Compound	Symmetry	Functional	Remark	Result
AlInO2Cl2	Pmm2	vdW-DF3-opt1	-	hole effective mass (harmonic mean over directions) 1.486 m0
Pb2SrS3 (lead strontium sulfide)	Immm, No. 71	DFT-LDA	-	hole effective mass (harmonic mean over directions) 0.222 m0
Mg2GeSiN4	I-4, No. 82	r2SCAN meta-GGA	doubtful	hole effective mass (harmonic mean over directions) 1.416 m0
NaCdIrH6	F-43m	SCAN	-	hole effective mass (harmonic mean over directions) 0.887 m0
GaAl3As3Bi	R3m	r2SCAN meta-GGA	-	hole effective mass (harmonic mean over directions) 0.159 m0
Cd3MoN4 (cadmium molybdenum nitride)	Pmn2_1, No. 31	DFT-LDA	doubtful	hole effective mass (harmonic mean over directions) 1.294 m0
LaYV2O8 (lanthanum yttrium vanadium oxide)	I-4, No. 82	r2SCAN meta-GGA	-	hole effective mass (harmonic mean over directions) 2.299 m0; highest Gamma-point phonon wavenumber of the calculated cell 848.3 cm⁻¹; YVO4–LaVO4 mixing energy (I41/a endmembers as reference) 13.08 meV atom⁻¹
Mg2AgGaTe4 (magnesium silver gallium telluride)	I-42m, No. 121	r2SCAN meta-GGA	-	hole effective mass (harmonic mean over directions) 0.394 m0